Cd₄ZnO₅ [I4/m]
functional: MACE-MPA-0 (machine-learned potential)
elastic constant C44: 47.84 GPa
Poisson's ratio (Hill average): 0.339
longitudinal speed of sound in a polycrystal: 4.998 km/s
transverse speed of sound in a polycrystal: 2.465 km/s
elastic Debye temperature: 351.2 K

Mg₆S₄SeTe [P3m1]
functional: PET-MAD-S 1.6 (machine-learned potential)
elastic constant C44: 16.63 GPa
Poisson's ratio (Hill average): 0.335
longitudinal speed of sound in a polycrystal: 5.359 km/s
transverse speed of sound in a polycrystal: 2.672 km/s
elastic Debye temperature: 305.6 K

Au2CuIn3Sn6 [P3m1]
functional: PET-OMat-S (machine-learned potential)
elastic constant C44: 14.28 GPa

CoCu3 [P-6m2]
functional: EAM (force field)
elastic constant C44: 37.35 GPa
Poisson's ratio (Hill average): 0.334
longitudinal speed of sound in a polycrystal: 4.818 km/s
transverse speed of sound in a polycrystal: 2.407 km/s
elastic Debye temperature: 353.7 K